crystal  symmetry  case  functional  remark  result
Li8Pb3  R-3m  electrons  r2SCAN + spin-orbit coupling  The undoped crystal's own electrons and holes change the coefficient by 10 μV/K or more up to 10²¹ per cm³ at 300 K, up to 10²¹ at 600 K and up to 10²¹ at 900 K, and the second set's often at heavier doping and lower temperature too. Those values, of which some even have their sign reversed, hang on the overlap, and on giving electrons and holes the same relaxation time. r2SCAN can close a real gap. HSE06 gives these bands no gap  Seebeck coefficient at 300 K (doping 1e+18 per cm³) 2 μV/K; Seebeck coefficient at 300 K (doping 1e+19 per cm³) 2 μV/K; Seebeck coefficient at 300 K (doping 1e+20 per cm³) 2 μV/K; Seebeck coefficient at 300 K (doping 1e+21 per cm³) 3 μV/K
scheelite-type lanthanum orthoarsenate  -  p-type carriers  HSE06 + spin-orbit coupling  The holes are so heavy that they may hop rather than move in bands, which the calculation assumes  Seebeck coefficient at 300 K (doping 1e+18 per cm³) 794 μV/K; Seebeck coefficient at 300 K (doping 1e+19 per cm³) 596 μV/K; Seebeck coefficient at 300 K (doping 1e+20 per cm³) 399 μV/K; Seebeck coefficient at 300 K (doping 1e+21 per cm³) 213 μV/K
Ba2InSbS5  Cmc2_1, no. 36  p-type carriers  HSE06 + spin-orbit coupling  -  Seebeck coefficient at 300 K (doping 1e+18 per cm³) 545 μV/K; Seebeck coefficient at 300 K (doping 1e+19 per cm³) 349 μV/K; Seebeck coefficient at 300 K (doping 1e+20 per cm³) 169 μV/K; Seebeck coefficient at 300 K (doping 1e+21 per cm³) 36 μV/K
olivine-type CaMgGeO4  -  conduction electrons  HSE06 + spin-orbit coupling  -  Seebeck coefficient at 300 K (doping 1e+18 per cm³) -384 μV/K; Seebeck coefficient at 300 K (doping 1e+19 per cm³) -196 μV/K; Seebeck coefficient at 300 K (doping 1e+20 per cm³) -60 μV/K
chalcopyrite MgGeSb2  -  p-type carriers  r2SCAN + spin-orbit coupling  The undoped crystal's own electrons and holes change the coefficient by 10 μV/K or more up to 10¹⁸ per cm³ at 600 K and up to 10¹⁹ at 900 K, and the second set's often at heavier doping and lower temperature too. Those values hang on the gap, and on giving electrons and holes the same relaxation time. r2SCAN usually makes a gap too narrow. HSE06 gives these bands a gap of 0.87 eV  Seebeck coefficient at 300 K (doping 1e+18 per cm³) 326 μV/K; Seebeck coefficient at 300 K (doping 1e+19 per cm³) 170 μV/K; Seebeck coefficient at 300 K (doping 1e+20 per cm³) 85 μV/K; Seebeck coefficient at 300 K (doping 1e+21 per cm³) 26 μV/K
InSnSbSe  R3m, no. 160  p-type carriers  r2SCAN + spin-orbit coupling  The undoped crystal's own electrons and holes change the coefficient by 10 μV/K or more up to 10²⁰ per cm³ at 300 K, up to 10²⁰ at 600 K and up to 10²¹ at 900 K, and the second set's often at heavier doping and lower temperature too. Those values hang on the overlap, and on giving electrons and holes the same relaxation time. r2SCAN can close a real gap. HSE06 gives these bands no gap  Seebeck coefficient at 300 K (doping 1e+18 per cm³) 23 μV/K; Seebeck coefficient at 300 K (doping 1e+19 per cm³) 24 μV/K; Seebeck coefficient at 300 K (doping 1e+20 per cm³) 27 μV/K; Seebeck coefficient at 300 K (doping 1e+21 per cm³) 21 μV/K
Mg7Si8O22(O2)  C2/m, no. 12  conduction electrons  r2SCAN + spin-orbit coupling  The electrons are so heavy that they may hop rather than move in bands, which the calculation assumes  Seebeck coefficient at 300 K (doping 1e+18 per cm³) -685 μV/K; Seebeck coefficient at 300 K (doping 1e+19 per cm³) -486 μV/K; Seebeck coefficient at 300 K (doping 1e+20 per cm³) -287 μV/K; Seebeck coefficient at 300 K (doping 1e+21 per cm³) -72 μV/K
Ba2CuO2F  R-3m  electrons  HSE06 + spin-orbit coupling  -  Seebeck coefficient at 300 K (doping 1e+18 per cm³) -632 μV/K; Seebeck coefficient at 300 K (doping 1e+19 per cm³) -434 μV/K; Seebeck coefficient at 300 K (doping 1e+20 per cm³) -239 μV/K; Seebeck coefficient at 300 K (doping 1e+21 per cm³) -78 μV/K
K2Zr(IO3)6  R-3, no. 148  p-type carriers  r2SCAN + spin-orbit coupling  -  Seebeck coefficient at 300 K (doping 1e+18 per cm³) 658 μV/K; Seebeck coefficient at 300 K (doping 1e+19 per cm³) 460 μV/K; Seebeck coefficient at 300 K (doping 1e+20 per cm³) 264 μV/K; Seebeck coefficient at 300 K (doping 1e+21 per cm³) 86 μV/K
CsSnF3  Pnma  holes  r2SCAN + spin-orbit coupling  -  Seebeck coefficient at 300 K (doping 1e+18 per cm³) 656 μV/K; Seebeck coefficient at 300 K (doping 1e+19 per cm³) 458 μV/K; Seebeck coefficient at 300 K (doping 1e+20 per cm³) 263 μV/K; Seebeck coefficient at 300 K (doping 1e+21 per cm³) 96 μV/K
Cd3Te2S  P3m1, no. 156  conduction electrons  HSE06 + spin-orbit coupling  -  Seebeck coefficient at 300 K (doping 1e+18 per cm³) -233 μV/K; Seebeck coefficient at 300 K (doping 1e+19 per cm³) -84 μV/K; Seebeck coefficient at 300 K (doping 1e+20 per cm³) -25 μV/K
Cu2HgSiSe4  I-42m, no. 121  conduction electrons  r2SCAN + spin-orbit coupling  The undoped crystal's own electrons and holes change the coefficient by 10 μV/K or more up to 10¹⁸ per cm³ at 600 K and up to 10¹⁹ at 900 K, and the second set's often at heavier doping and lower temperature too. Those values hang on the gap, and on giving electrons and holes the same relaxation time. r2SCAN usually makes a gap too narrow. HSE06 gives these bands a gap of 0.88 eV  Seebeck coefficient at 300 K (doping 1e+18 per cm³) -159 μV/K; Seebeck coefficient at 300 K (doping 1e+19 per cm³) -60 μV/K; Seebeck coefficient at 300 K (doping 1e+20 per cm³) -54 μV/K
TaRuP  Pnma  holes  r2SCAN + spin-orbit coupling  The undoped crystal's own electrons and holes change the coefficient by 10 μV/K or more up to 10²¹ per cm³ at 300 K, up to 10²¹ at 600 K and up to 10²¹ at 900 K, and the second set's often at heavier doping and lower temperature too. Those values, of which some even have their sign reversed, hang on the overlap, and on giving electrons and holes the same relaxation time. r2SCAN can close a real gap. HSE06 gives these bands no gap  Seebeck coefficient at 300 K (doping 1e+18 per cm³) -1 μV/K; Seebeck coefficient at 300 K (doping 1e+19 per cm³) -1 μV/K; Seebeck coefficient at 300 K (doping 1e+20 per cm³) -1 μV/K; Seebeck coefficient at 300 K (doping 1e+21 per cm³) 0 μV/K
Ba2Ca2BiPO  I4mm, no. 107  p-type carriers  HSE06 + spin-orbit coupling  -  Seebeck coefficient at 300 K (doping 1e+18 per cm³) 384 μV/K; Seebeck coefficient at 300 K (doping 1e+19 per cm³) 199 μV/K; Seebeck coefficient at 300 K (doping 1e+20 per cm³) 57 μV/K
cryolite-type potassium hexafluoroyttrate  P2_1/c, no. 14  p-type carriers  r2SCAN + spin-orbit coupling  The holes are so heavy that they may hop rather than move in bands, which the calculation assumes  Seebeck coefficient at 300 K (doping 1e+18 per cm³) 811 μV/K; Seebeck coefficient at 300 K (doping 1e+19 per cm³) 613 μV/K; Seebeck coefficient at 300 K (doping 1e+20 per cm³) 414 μV/K; Seebeck coefficient at 300 K (doping 1e+21 per cm³) 213 μV/K
antifluorite dirubidium telluride  -  p-type carriers  r2SCAN + spin-orbit coupling  The holes are so heavy that they may hop rather than move in bands, which the calculation assumes  Seebeck coefficient at 300 K (doping 1e+18 per cm³) 726 μV/K; Seebeck coefficient at 300 K (doping 1e+19 per cm³) 528 μV/K; Seebeck coefficient at 300 K (doping 1e+20 per cm³) 332 μV/K; Seebeck coefficient at 300 K (doping 1e+21 per cm³) 145 μV/K
AgAlGeO4  I-4, no. 82  p-type carriers  r2SCAN + spin-orbit coupling  -  Seebeck coefficient at 300 K (doping 1e+18 per cm³) 776 μV/K; Seebeck coefficient at 300 K (doping 1e+19 per cm³) 578 μV/K; Seebeck coefficient at 300 K (doping 1e+20 per cm³) 380 μV/K; Seebeck coefficient at 300 K (doping 1e+21 per cm³) 191 μV/K
rock-salt calcium monoselenide  Fm-3m, no. 225  conduction electrons  HSE06 + spin-orbit coupling  -  Seebeck coefficient at 300 K (doping 1e+18 per cm³) -487 μV/K; Seebeck coefficient at 300 K (doping 1e+19 per cm³) -292 μV/K; Seebeck coefficient at 300 K (doping 1e+20 per cm³) -119 μV/K; Seebeck coefficient at 300 K (doping 1e+21 per cm³) -29 μV/K
PbZr3O7  P21/m  holes  r2SCAN + spin-orbit coupling  -  Seebeck coefficient at 300 K (doping 1e+18 per cm³) 659 μV/K; Seebeck coefficient at 300 K (doping 1e+19 per cm³) 461 μV/K; Seebeck coefficient at 300 K (doping 1e+20 per cm³) 263 μV/K; Seebeck coefficient at 300 K (doping 1e+21 per cm³) 77 μV/K
Ba2SiN2  Cmce, no. 64  conduction electrons  r2SCAN + spin-orbit coupling  The undoped crystal's own electrons and holes change the coefficient by 10 μV/K or more up to 10²⁰ per cm³ at 300 K, up to 10²⁰ at 600 K and up to 10²¹ at 900 K, and the second set's often at heavier doping and lower temperature too. Those values hang on the overlap, and on giving electrons and holes the same relaxation time. r2SCAN can close a real gap  Seebeck coefficient at 300 K (doping 1e+18 per cm³) 0 μV/K; Seebeck coefficient at 300 K (doping 1e+19 per cm³) -9 μV/K; Seebeck coefficient at 300 K (doping 1e+20 per cm³) -76 μV/K; Seebeck coefficient at 300 K (doping 1e+21 per cm³) -28 μV/K
cubic SrZrO3  Pm-3m  holes  r2SCAN + spin-orbit coupling  -  Seebeck coefficient at 300 K (doping 1e+18 per cm³) 729 μV/K; Seebeck coefficient at 300 K (doping 1e+19 per cm³) 531 μV/K; Seebeck coefficient at 300 K (doping 1e+20 per cm³) 335 μV/K; Seebeck coefficient at 300 K (doping 1e+21 per cm³) 153 μV/K
La3TaO7  Cmmm, no. 65  conduction electrons  HSE06 + spin-orbit coupling  -  Seebeck coefficient at 300 K (doping 1e+18 per cm³) -580 μV/K; Seebeck coefficient at 300 K (doping 1e+19 per cm³) -384 μV/K; Seebeck coefficient at 300 K (doping 1e+20 per cm³) -201 μV/K; Seebeck coefficient at 300 K (doping 1e+21 per cm³) -46 μV/K
Mg(ClO3)2·2H2O  P2_1/c, no. 14  p-type carriers  HSE06 + spin-orbit coupling  -  Seebeck coefficient at 300 K (doping 1e+18 per cm³) 672 μV/K; Seebeck coefficient at 300 K (doping 1e+19 per cm³) 474 μV/K; Seebeck coefficient at 300 K (doping 1e+20 per cm³) 286 μV/K; Seebeck coefficient at 300 K (doping 1e+21 per cm³) 144 μV/K
Cd2B2O5 (cadmium pyroborate)  P-1, no. 2  conduction electrons  r2SCAN + spin-orbit coupling  -  Seebeck coefficient at 300 K (doping 1e+18 per cm³) -387 μV/K; Seebeck coefficient at 300 K (doping 1e+19 per cm³) -198 μV/K; Seebeck coefficient at 300 K (doping 1e+20 per cm³) -61 μV/K